Within DFT-r2SCAN, dilute-limit Zn incorporation in CrB-type niobium monoboride is found to have a solution energy of Zn on the Nb site of 2.28 eV, a ΔH_sol(Zn on Nb site) at saturation of 2.28 eV, a ΔV per Zn-for-Nb substitution of -1.8 Å^3 and a solute–vacancy binding energy of Zn substituting for Nb of 0.62 eV.